First-principles data

According to DD-PBE0 on HSE06 geometries, a nearest-neighbor S_As–V_Ga pair in As1 Ga1 (charge -1, spin 1/2, about Cs symmetry, nucleus: As with 4 Ga at 2.45 to 2.50 Å, 4.17 Å from the atom with the most spin, mean of 2 alike) has an eQV_zz/h at the ⁷⁵As nucleus of 14.5 MHz and a spin density integrated over the atom's Voronoi cell of 0.040 electrons.